Computed values

At the DFT (r2SCAN) level, a (11-1)-oriented surface of BiScO₄ (P2/c, #13) (on: anion) shows a H adsorption energy at an anion site of -2.54 eV.
According to DFT (r2SCAN), the (10-2) surface of Gd4NiHf2O12 (P1) has a H adsorption energy at an anion site of -2.29 eV.
According to DFT (r2SCAN), the (100) surface of gamma′-V2O5 (Pnma) (on: anion) has a H adsorption energy at an anion site of -0.69 eV.
At the DFT (r2SCAN) level, the (110) surface of Gd2CrO6 (C2/c) (on: anion) shows a H adsorption energy at an anion site of -1.17 eV.
At the DFT (r2SCAN) level, a (310)-oriented surface of Lu₂CrO₆ (C2/c, #15) (on: anion) shows a H adsorption energy at an anion site of -1.77 eV.
According to r2SCAN+U, a (001)-oriented surface of tetracalcium aluminoferrite (Ca₂FeAlO₅) (P2₁/m, #11) (on: anion) has a H adsorption energy at an anion site of -1.80 eV.
At the DFT (r2SCAN) level, a (001)-oriented surface of double perovskite Sr₂NdBiO₆ (on: anion) shows a H adsorption energy at an anion site of -1.57 eV.
At the DFT (r2SCAN) level, a (001)-oriented surface of CeBiHf₁₀O₂₄ (P1, #1) (on: anion) shows a H adsorption energy at an anion site of -2.65 eV.
At the DFT (r2SCAN) level, a (110)-oriented surface of LiBiMg₇Sn₃O₁₆ (P1, #1) shows a H adsorption energy at an anion site of -2.43 eV.
According to r2SCAN+U, a (100)-oriented surface of Sr₈AlV₃O₁₆ (C2/m, #12) (on: anion) has a H adsorption energy at an anion site of -0.98 eV.
At the r2SCAN+U level, a (103)-oriented surface of Magnéli phase Ti₆O₁₁ shows a H adsorption energy at an anion site of 0.08 eV.
According to r2SCAN+U, a (100)-oriented surface of PbMo₃O₆(PO₄)₂ (P2₁/m, #11) has a H adsorption energy at an anion site of -0.63 eV.